First-principles data

At the HISS level, interstitial O near the interface of amorphous HfO2 on amorphous InGa3Zn2O8 (0.0 Å into the amorphous HfO2 from interface 2, bonded to 2 O at charge +2, bonded to 2 Hf + 1 In + 1 Zn at charge -2) (remark: one site in one model; includes a wider rearrangement of the stack; the defect moves or rebonds away from this site; not converged with the cell's size; the same calculation in HSE06 missed its lab check) shows a transition level above valence band of amorphous InGa3Zn2O8 (0/-2) of 2.30 eV.